{"compound": "formation of the RuHF₂⁺/H⁻ ion pair in electron collisions with free RuH₂F₂ molecules", "method": "PBE0-D3(BJ)//ωB97X-D3(BJ)", "remark": "not checked against measurements", "reaction threshold energy from thermochemistry at 0 K [eV]": 12.27}
{"compound": "the gas-phase dissociative electron attachment e⁻ + Sr(OH)2 → Sr(OH) + OH⁻", "method": "CCSD(T)//ωB97X-D3(BJ)", "remark": "not checked against measurements", "reaction threshold energy from thermochemistry at 0 K [eV]": 2.69}
{"compound": "the gas-phase ion-pair formation e⁻ + MoOF → MoF⁺ + O⁻ + e⁻", "method": "CCSD(T)//ωB97X-D3(BJ)", "remark": "not checked against measurements; some of this molecule's thresholds have a large triples correction", "reaction threshold energy from thermochemistry at 0 K [eV]": 13.24}
{"compound": "reaction SnF(NH₂)₃(g) + e⁻ → SnF(NH₂)₂⁺(g) + NH₂(g) + 2e⁻", "method": "CCSD(T)//ωB97X-D3(BJ)", "remark": "not checked against measurements", "reaction threshold energy from thermochemistry at 0 K [eV]": 10.74}
{"compound": "gas-phase ion-pair formation e⁻ + PEt3 → PEt2⁻ + C2H5⁺ + e⁻", "method": "B2GP-PLYP-D3(BJ)//ωB97X-D3(BJ)", "remark": "not checked against measurements", "reaction threshold energy from thermochemistry at 0 K [eV]": 10.32}
{"compound": "the gas-phase dissociative electron attachment e⁻ + GaHMe2 → GaMe2⁻ + H", "method": "CCSD(T)//ωB97X-D3(BJ)", "remark": "not checked against measurements", "reaction threshold energy from thermochemistry at 0 K [eV]": 2.41}
{"compound": "O-loss channel forming TaO(OH)⁻ in DEA to gaseous TaO₂(OH)", "method": "CCSD(T)//ωB97X-D3(BJ)", "remark": "not checked against measurements", "reaction threshold energy from thermochemistry at 0 K [eV]": 5.39}
{"compound": "reaction Pt(CO)₃(g) + e⁻ → Pt(CO)₂⁺(g) + CO(g) + 2e⁻", "method": "B2GP-PLYP-D3(BJ)//ωB97X-D3(BJ)", "remark": "not checked against measurements", "reaction threshold energy from thermochemistry at 0 K [eV]": 10.16}
{"compound": "gas-phase dipolar dissociation e⁻ + MnH(CO)₂ → MnH(CO)⁻ + CO⁺ + e⁻", "method": "ωB97M-V//ωB97X-D3(BJ)", "remark": "not checked against measurements; a ground state's spin is unsure; spin-contaminated", "reaction threshold energy from thermochemistry at 0 K [eV]": 14.07}
{"compound": "gas-phase dissociative electron attachment e⁻ + LuMe → Lu + CH3⁻", "method": "r²SCAN-D4//ωB97X-D3(BJ)", "remark": "not checked against measurements; an atom's spin-orbit lowering may be too small", "reaction threshold energy from thermochemistry at 0 K [eV]": 3.05}
{"compound": "the gas-phase ion-pair formation e⁻ + SnH(OH)3 → Sn(OH)3⁺ + H⁻ + e⁻", "method": "B2GP-PLYP-D3(BJ)//ωB97X-D3(BJ)", "remark": "not checked against measurements", "reaction threshold energy from thermochemistry at 0 K [eV]": 10.50}
{"compound": "the gas-phase dissociative electron attachment e⁻ + LaBr2 → LaBr + Br⁻", "method": "B2GP-PLYP-D3(BJ)//ωB97X-D3(BJ)", "remark": "not checked against measurements; a ground state's spin is unsure", "reaction threshold energy from thermochemistry at 0 K [eV]": 1.43}
{"compound": "dissociative electron attachment to gas-phase In(OH)₃ forming OH⁻ and In(OH)₂", "method": "PBE0-D3(BJ)//ωB97X-D3(BJ)", "remark": "not checked against measurements", "reaction threshold energy from thermochemistry at 0 K [eV]": 1.76}
{"compound": "the gas-phase dissociative ionization e⁻ + Cr(CO)3 → Cr(CO)2⁺ + CO + 2 e⁻", "method": "PBE0-D3(BJ)//ωB97X-D3(BJ)", "remark": "not checked against measurements; a ground state's spin is unsure", "reaction threshold energy from thermochemistry at 0 K [eV]": 7.02}
{"compound": "formation of the ZrF₂(OH)⁺/F⁻ ion pair in electron collisions with free ZrF₃(OH) molecules", "method": "CCSD(T)//ωB97X-D3(BJ)", "remark": "not checked against measurements", "reaction threshold energy from thermochemistry at 0 K [eV]": 10.77}
{"compound": "gas-phase ion-pair formation e⁻ + Te(OH)(OiPr) → Te(OiPr)⁺ + OH⁻ + e⁻", "method": "ωB97M-V//ωB97X-D3(BJ)", "remark": "not checked against measurements", "reaction threshold energy from thermochemistry at 0 K [eV]": 9.19}
{"compound": "gas-phase dissociative electron attachment e⁻ + PH2(OEt) → PH2 + OEt⁻", "method": "PBE0-D3(BJ)//ωB97X-D3(BJ)", "remark": "not checked against measurements", "reaction threshold energy from thermochemistry at 0 K [eV]": 1.70}
{"compound": "reaction FeCl₂(CO)(g) + e⁻ → FeCl₂⁺(g) + CO(g) + 2e⁻", "method": "PBE0-D3(BJ)//ωB97X-D3(BJ)", "remark": "not checked against measurements", "reaction threshold energy from thermochemistry at 0 K [eV]": 10.63}
{"compound": "gas-phase dissociative electron attachment e⁻ + GeHEt → GeEt⁻ + H", "method": "CCSD(T)//ωB97X-D3(BJ)", "remark": "not checked against measurements", "reaction threshold energy from thermochemistry at 0 K [eV]": 2.04}
{"compound": "YCl₂(NH₃) + Cl⁻ channel of DEA to gaseous YCl₃(NH₃)", "method": "CCSD(T)//ωB97X-D3(BJ)", "remark": "not checked against measurements", "reaction threshold energy from thermochemistry at 0 K [eV]": 2.17}
{"compound": "the gas-phase dissociative ionization e⁻ + MnO2F → MnOF + O⁺ + 2 e⁻", "method": "r²SCAN-D4//ωB97X-D3(BJ)", "remark": "not checked against measurements; a ground state's spin is unsure", "reaction threshold energy from thermochemistry at 0 K [eV]": 18.41}
{"compound": "the gas-phase dissociative ionization e⁻ + Cu(acac)(C2H4) → Cu(acac) + C2H4⁺ + 2 e⁻", "system": "acac: acetylacetonato", "method": "r²SCAN-D4//ωB97X-D3(BJ)", "remark": "not checked against measurements", "reaction threshold energy from thermochemistry at 0 K [eV]": 12.19}
{"compound": "gas-phase dissociative ionization e⁻ + AlCl3(NHMe2) → AlCl2(NHMe2) + Cl⁺ + 2 e⁻", "method": "B2GP-PLYP-D3(BJ)//ωB97X-D3(BJ)", "remark": "not checked against measurements", "reaction threshold energy from thermochemistry at 0 K [eV]": 18.25}
{"compound": "gas-phase dipolar dissociation e⁻ + W(CO)₅(NH₃) → W(CO)₄(NH₃)⁻ + CO⁺ + e⁻", "method": "ωB97M-V//ωB97X-D3(BJ)", "remark": "not checked against measurements", "reaction threshold energy from thermochemistry at 0 K [eV]": 14.75}